- hexagonal BN, Co_B: r2SCAN+rVV10 (remark: this charge state isn't settled) nearest-neighbour Co–N distance, charge state 0 1.78 Å, distance of the Co atom from the lattice site, charge 0 1.09 Å